Simulation summary

Within RPBE//r2SCAN+rVV10, the reaction Al* + F* + SiBr4(g) → AlBr* + SiFBr3(g) at a top Al atom (originally bonded to 2 O and 2 F) on amorphous Al2O3 with 7.2 F per nm² (1.11 nm² cell) (remark: not checked against measurements; one patch of a glass that a learned potential made; the surface is metastable, as it has a lower form) is found to have a reaction energy ΔE for taking up the ligand of -0.13 eV.
Within HSE06-D3(BJ)//r2SCAN+rVV10, the reaction Al* + NH3(g) → Al(NH3)* at a top Al atom (originally bonded to 5 F) on (11-20) facet of α-AlF<sub>3</sub> (1.39 nm² cell) (remark: not checked against measurements) is found to have a reaction energy ΔE for taking up the ligand of -2.15 eV.
Within r2SCAN+rVV10, the reaction Zr* + F* + SiH4(g) → ZrH* + SiH3F(g) at a top Zr atom (originally bonded to 6 F) on β-phase ZrF<sub>4</sub>(100) (1.54 nm² cell) (remark: not checked against measurements) is found to have a reaction energy ΔE for taking up the ligand of 1.21 eV.
Within HSE06-D3(BJ)//r2SCAN+rVV10, the reaction Ga* + F* + Ga(NMe2)3(g) → Ga(NMe2)* + GaF(NMe2)2(g) at a top Ga atom (originally bonded to 5 F) on 5-coordinated surface site of GaF<sub>3</sub> (01-12) (2.01 nm² cell) (remark: not checked against measurements; a state may be metastable; a structure isn't fully relaxed; its electronic state is in doubt) is found to have a reaction energy ΔE for taking up the ligand of 0.85 eV.
Within HSE06-D3(BJ)//r2SCAN+rVV10, the reaction Hf* + F* + HCl(g) → HfCl* + HF(g) at a top Hf atom (originally bonded to 6 F) on HfF<sub>4</sub> (100) surface (1.52 nm² cell) (remark: not checked against measurements) is found to have a reaction energy ΔE for taking up the ligand of 0.15 eV.
The reaction Ga(hfac)* + F* + Hhfac(g) → Ga(hfac)2* + HF(g) at a top Ga atom (originally bonded to 3 F and 2 O) on fluorinated β-Ga2O3(010), with 11.6 F per nm² (1.37 nm² cell) was studied in RPBE//r2SCAN+rVV10 (remark: not checked against measurements; a state may be metastable; the surface is metastable, as it has a lower form), where its reaction energy ΔE for taking up the ligand equals 2.07 eV.
The reaction Sc(CH3)* + F* + Al(CH3)3(g) → Sc(CH3)2* + AlF(CH3)2(g) at a top Sc atom (originally bonded to 5 F) on 5-coordinated surface site of ScF<sub>3</sub> (100) (1.62 nm² cell) was studied in HSE06-D3(BJ)//r2SCAN+rVV10 (remark: not checked against measurements; a state may be metastable), where its reaction energy ΔE for taking up the ligand equals 1.11 eV.
Within HSE06-D3(BJ)//r2SCAN+rVV10, the reaction Mn* + Hacac(g) → Mn(acac)* + H* (on O) at a top Mn atom (originally bonded to 5 O) on bare MnO(100) surface (1.35 nm² cell) (remark: not checked against measurements) is found to have a reaction energy ΔE for taking up the ligand of -1.48 eV.
Within ωB97M-V//r2SCAN+rVV10, the reaction Hf* + DME(g) → Hf(DME)* (DME = 1,2-dimethoxyethane) at a top Hf atom (originally bonded to 4 O and 3 Cl) on HfO<sub>2</sub>(-111) (monoclinic, chlorinated surface, 9.2 Cl/nm²) (1.31 nm² cell) (remark: not checked against measurements; includes the strain of a crowded layer; may include a rearrangement of the surface) is found to have a reaction energy ΔE for taking up the ligand of -1.38 eV.
The reaction Zr* + F* + Ga(NMe2)3(g) → Zr(NMe2)* + GaF(NMe2)2(g) at a top Zr atom (originally bonded to already come out onto the surface, 6.4 Å from its site, and has 6 F) on fluorinated m-ZrO<sub>2</sub>(-111), F areal density 18.0 × 10¹⁴ cm⁻² (in a rebuilt form of the surface, 1.33 nm² cell) was studied in rev-vdW-DF2//r2SCAN+rVV10 (remark: not checked against measurements; includes a rearrangement of the surface; the surface has many rebuilt forms, and lower ones may exist; the surface is metastable, as it has a lower form), where its reaction energy ΔE for taking up the ligand equals 0.13 eV.
The reaction Zn* + F* + Ga(NMe2)3(g) → Zn(NMe2)* + GaF(NMe2)2(g) at a top Zn atom (originally bonded to 5 F) on ZnF<sub>2</sub> (110) surface (1.65 nm² cell) was studied in RPBE//r2SCAN+rVV10 (remark: not checked against measurements), where its reaction energy ΔE for taking up the ligand equals 0.88 eV.
The reaction La(HCOO)2* + HCOOH(g) → La(HCOO)3* + H* (on O) at a top La atom (originally bonded to 6 O) on bare h-La<sub>2</sub>O<sub>3</sub>(0001) slab (1.20 nm² cell) was studied in HSE06-D3(BJ)//r2SCAN+rVV10 (remark: not checked against measurements), where its reaction energy ΔE for taking up the ligand equals -2.20 eV.
The reaction Zr(OCH3)3* + F* + CH3OH(g) → Zr(OCH3)4* + HF(g) at a top Zr atom (originally bonded to 6 F) on β-phase ZrF<sub>4</sub>(100) (1.54 nm² cell) was studied in RPBE//r2SCAN+rVV10 (remark: not checked against measurements; a state may be metastable), where its reaction energy ΔE for taking up the ligand equals 0.83 eV.
The reaction Sn* + Hacac(g) → Sn(acac)* + H* (on O) at a top Sn atom (originally bonded to 5 O) on bare (110) surface of rutile SnO<sub>2</sub> (1.29 nm² cell) was studied in ωB97M-V//r2SCAN+rVV10 (remark: not checked against measurements; sensitive to the slab's thickness), where its reaction energy ΔE for taking up the ligand equals -3.46 eV.
Within HSE06-D3(BJ)//r2SCAN+rVV10, the reaction In(NMe2)* + F* + Ga(NMe2)3(g) → In(NMe2)2* + GaF(NMe2)2(g) at a top In atom (originally bonded to 3 O and 3 F) on fluorinated bixbyite In2O3(111), with 3.4 F per nm² (1.78 nm² cell) (remark: not checked against measurements; a state may be metastable) is found to have a reaction energy ΔE for taking up the ligand of 0.34 eV.
The reaction CuCl2* + PMe3(g) → CuCl2(PMe3)* at the added Cu atom (originally bonded to 3 Cu) on Cu(111) (one adatom) (1.37 nm² cell) was studied in RPBE//r2SCAN+rVV10 (remark: not checked against measurements; a ligand lies nearer to the terrace than to the adatom; a state may be metastable), where its reaction energy ΔE for taking up the ligand equals -0.52 eV.